DFT results

According to r2SCAN meta-GGA, PdPtTeO6 [P-31c] (at 300 K) has a frequency ω at which the normalized cumulative κ_L of 100 nm grains reaches 50% of 88 cm^-1 and a frequency ω at which the normalized cumulative κ_L of 100 nm grains reaches 90% of 175 cm^-1.

According to r2SCAN meta-GGA, Sc2SiTe [R-3m] has a resistivity ρ at 300 K of 22.0 micro-ohm cm.

According to r2SCAN with spin–orbit coupling, conduction electrons in InP4N7 [Pmn2_1] has a maximum power factor divided by relaxation time at 300 K of 22 ×10¹⁰ W/(m K² s), a maximum power factor divided by relaxation time at 600 K of 42 ×10¹⁰ W/(m K² s) and a maximum power factor divided by relaxation time at 900 K of 52 ×10¹⁰ W/(m K² s).

At the r2SCAN meta-GGA level, CuInW2O8 [C2/c] (at 300 K) shows a frequency at 50% cumulative lattice thermal conductivity of 53 cm^-1 and a frequency at 90% cumulative lattice thermal conductivity of 274 cm^-1.